Simulation summary

formula & functional & remark & work of separation [J/m²] \\
\hline
trigonal Te(10-10) with a rhombohedral MoB2(10-11) overlayer & r²SCAN+rVV10 & this method failed a lab check: work of separation & 2.41 \\